Computed values

crystal & symmetry & system & method & remark & result \\
\hline
CdF₂ (110)/La₂Si₂O₇ (011) & - & - & r2SCAN+rVV10 & - & work per unit area to separate the interface into two free surfaces 1.58 J/m²; shortest nearest-neighbour distance across the interface 2.16 angstrom; interface dipole Δ 1.79 eV \\
Tm (0001)/MgO (100) stack & - & - & r2SCAN+rVV10 with HSE06 band edges & this method failed a lab check: a barrier's change between two metals on one substrate; 4f levels left out & ΦBn 1.83 eV; ΦBp 4.86 eV \\
Im-3m W(110) on F-43m CuI(100) & - & - & r2SCAN+rVV10 & - & shortest nearest-neighbour distance across the interface 2.55 angstrom; interface dipole Δ -0.0959 eV \\
1L InSe in contact with AuAl₂ (111) & - & - & r2SCAN+rVV10 with HSE06 band edges & this method failed a lab check: a barrier's change between two contacts, against spectra & ΦBn 0.224 eV; ΦBp 2.19 eV \\
Hf2ReZn & Fm-3m & - & DFT-r2SCAN & - & theoretical energy gap 0.00 eV \\
Fe₂Co₃B₂ & I4₁/amd & - & DFT-r2SCAN & the magnetic order is undecided & net magnetic moment μ 1.48 Bohr magnetons per atom \\
Ni3CuBe2Zn & I4mm & partner: GaN(10-10) & r2SCAN with HSE06's edges & - & r2SCAN electron SBH in contact with GaN(101̄0) using band edges from HSE06 1.45 eV; ΦBp on GaN(101̄0) (r2SCAN, HSE06 band edges) 1.75 eV \\
VP (101̄0)/SrS (100) stack & - & - & r2SCAN+rVV10 with HSE06 band edges & this method failed a lab check: a barrier's change between two metals on one substrate & ΦBn 2.26 eV; ΦBp 1.15 eV \\
P-4m2 CdZnTe2(112) [zincblende (110)] on F-43m ZnTe(110) & - & - & r2SCAN+rVV10 with HSE06 band edges & - & valence-band edge of CdZnTe₂ above that of ZnTe 0.0293 eV; conduction-band edge of CdZnTe₂ above that of ZnTe -0.475 eV \\
1L MoSi₂N₄ in contact with Sb (011̄2) & - & - & r2SCAN+rVV10 & - & unrelaxed work of adhesion 0.311 J/m²; vertical separation dz at the interface 3.54 angstrom; work function Φ of the contact 4.24 eV; change in E_vac after adding the 2D layer -0.274 eV \\
CoGa₃ (100)/cubic CuI (110) stack & - & - & r2SCAN+rVV10 with HSE06 band edges & this method failed a lab check: a barrier's change between two metals on one substrate & ΦBn 1.52 eV; ΦBp 1.03 eV \\
IrOs on amorphous HfSiO4 & - & - & DFT-r2SCAN & a learned potential made the glass; this method failed a lab check: effective work function on HfO₂ & effective work function (EWF) 5.05 eV \\
Ag (110)/BaZrO₃ (100) stack, lattice match 2 & - & - & r2SCAN+rVV10 with HSE06 band edges & this method failed a lab check: a barrier's change between two metals on one substrate & ΦBn 1.24 eV; ΦBp 3.44 eV \\
RaLaFe₂O₅ & P4/mmm & - & DFT-r2SCAN & - & maximum atomic magnetic moment μ_max 3.59 μ_B; saturation magnetic polarisation Js 0.00 T; min(E_non-FM) − EFM -167 meV per magnetic atom \\
TaAs (103)/TaSb₂ (101̄) & - & - & r2SCAN+rVV10 & - & work per unit area to separate the interface into two free surfaces 0.814 J/m²; shortest nearest-neighbour distance across the interface 2.52 angstrom; contact potential difference -0.0333 eV \\
Cu(Al) solid solution & - & - & DFT-r2SCAN & - & concentration coefficient of the stacking fault energy (SFE) -4.27 mJ/m² per at.%; SF energy of the undoped metal 51.1 mJ/m²; lattice volume expansion per solute atom 2.64 Å^3 \\